Computed values

We ran HSE on the point defect Pd_Co (site 1 of 5) in FeCo4 (#187) (12.5% Pd substitution) and found that its DOS within ~0.4 eV of EF is 0.296 states/eV per atom, its spin polarization ratio near the Fermi energy is -24.96 %, its total magnetization of the cell is 20.4 Bohr magnetons and its highest spin magnetic moment among all atomic sites is 3.295 Bohr magnetons.
When Ca3La5 (#123) is calculated with MS-PBEl, the DOS within ~0.4 eV of EF is 1.405 states/eV per atom.